DFT results

compound & space group & case & theory & result \\
\hline
CaScIr & P4/nmm & 193Ir Mössbauer spectrum & DFT-r2SCAN & quadrupolar splitting for Ir 0.36 mm/s; EFG tensor eigenvalue V$_{zz}$ for Ir 2.32 ×10²¹ V/m²; Ir quadrupolar asymmetry parameter η$_{Q}$ 0.00 \\
Mg5AuIn4 & P4/mmm & 197Au Mössbauer spectrum & DFT-r2SCAN & quadrupolar splitting for Au 0.70 mm/s; EFG tensor eigenvalue V$_{zz}$ for Au 6.58 ×10²¹ V/m²; Au quadrupolar asymmetry parameter η$_{Q}$ 0.00 \\